Simulation summary

formula	system	theory	remark	result
(0001) surface of β-Si3N4 with NH2 and NH coverages of 6.0 and 6.0 nm⁻²	surface N atom (bonded to H and Si, and to Si of the adsorbate; accepting an H bond from N, donating an H bond to N; level with the adsorbate-free surface's top heavy atom) beside the adsorbed product of the step N-SiH(NMe2)2* + NH3 → N-SiH(NH2)(NMe2)* + HNMe2 (earlier: SiH(NMe2)3 binds at N-H and loses NMe2 as HNMe2), coverage 0.67 per nm²	r2SCAN+rVV10	the product may have lower forms	nitrogen–hydrogen bond length 1.02 Å; nitrogen–silicon bond length 1.72 Å; bond length between surface N and adsorbate Si 1.71 Å; H···A hydrogen-bond length (accepted from N) 2.35 Å; length of the hydrogen bond donated to nitrogen, measured between H and the acceptor 1.95 Å
clean Mo(110)	N atom (bonded to H and 2 C, and to Mo of the surface) of intact adsorbed HNMe2, coverage 0.89 per nm²	r2SCAN+rVV10	-	nitrogen–hydrogen bond length 1.02 Å; d_min(N–C) 1.47 Å; N-C bond length (max) 1.48 Å; bond length between adsorbate N and surface Mo 2.32 Å; height along the surface normal, measured from the adsorbate-free slab's topmost heavy atom 2.5 Å
clean Ru(0001)	N atom (bonded to 2 H and C, and to Ru of the surface) of intact adsorbed MeNH2, coverage 0.99 per nm²	r2SCAN+rVV10	-	nitrogen–hydrogen bond length 1.02 Å; nitrogen–carbon bond length 1.48 Å; bond length between adsorbate N and surface Ru 2.20 Å; height along the surface normal, measured from the adsorbate-free slab's topmost heavy atom 2.3 Å
a-SiO2 (4.1 Si-CH3/nm²)	N atom (in a molecule with no bond to the surface; bonded to 2 H and C; donating an H bond to O) of intact adsorbed (3-aminopropyl)triethoxysilane, coverage 0.69 per nm²	r2SCAN+rVV10	one small patch, and a learned potential made the glass	nitrogen–hydrogen bond length 1.01 Å; nitrogen–carbon bond length 1.46 Å; length of the hydrogen bond donated to oxygen, measured between H and the acceptor 2.21 Å; height along the surface normal, measured from the adsorbate-free slab's topmost heavy atom -0.5 Å
aminated (001)-oriented monoclinic HfO2 with surface densities of 3.8 nm⁻² for bridging NH2 and 3.8 nm⁻² for bridging OH	surface N atom (bonded to 2 H and 2 Hf; level with the surface's top heavy atom; one of 4 alike)	r2SCAN+rVV10	the surface is metastable, as it has a lower form	nitrogen–hydrogen bond length 1.01 Å; d_min(N–Hf) 2.20 Å; N-Hf bond length (max) 2.30 Å
bare TiN (100) substrate	surface N atom (bonded to H and 5 Ti; level with the adsorbate-free surface's top heavy atom) beside reacted HCOOH (split into CHO2 (on Ti) and H (on N)), coverage 0.86 per nm²	r2SCAN+rVV10	other products may be lower	nitrogen–hydrogen bond length 1.02 Å; d_min(N–Ti) 2.20 Å; N-Ti bond length (max) 2.26 Å
AlN (10-10) face with all top aluminum sites singly occupied by NH2 and all top nitrogen sites singly occupied by hydrogen	N atom (in H4HfN2; bonded to 2 H and Hf; accepting an H bond from N; one of 2 alike) of the adsorbed product of the step N-H* + N-Hf(NH2)3* → (N)2Hf(NH2)2* + NH3 (earlier: HfCl4 binds at N-H and loses Cl as HCl, then NH3 replaces the grafted group's Cl with NH2, releasing HCl (three times)), coverage 1.08 per nm²	r2SCAN+rVV10	the product may have lower forms	nitrogen–hydrogen bond length 1.01 Å; nitrogen–hafnium bond length 2.06 Å; H···A hydrogen-bond length (accepted from N) 2.19 Å; height along the surface normal, measured from the adsorbate-free slab's topmost heavy atom 1.4 Å